Simulation summary

Within r2SCAN, MgTa$_{3}$N$_{4}$ (No. 194) is found to have a compression modulus of 293 GPa. Within r2SCAN+rVV10, Hg$_{2}$GeTe$_{4}$ (No. 121) is found to have a compression modulus of 28 GPa. Within r2SCAN+rVV10, LiMgAgSi (No. 216) is found to have a compression modulus of 69 GPa. Within r2SCAN, Ga$_{2}$AlP$_{3}$ (No. 156) is found to have a compression modulus of 89 GPa.